DFT results

According to RPBE//rev-vdW-DF2, the fragmentation of surface-bound Al(CH₃)₃ into surface-bound Al(CH₃)₂ and CH₃ on the (211) face of rhodium initially covered by 7.5 CH₃/nm² (1.07 nm² cell) (remark: an adsorbed state may be short-lived; it may split as it lands; the layer rearranges into a higher form than its reference, and a lower one may exist; the reactant is unbound in this method, so this means little) has an activation energy (Ea) relative to the adsorbed reactant state of 2.65 eV.